r2SCAN+rVV10 gives ScCaSb in P4/nmm, no. 129 a magnetic moment per atom of 0.00 Bohr magnetons per atom.
r²SCAN predicts that Al₄Rh₅Ni in P4/mmm, no. 123 has a magnetic moment per atom of 0.18 Bohr magnetons per atom.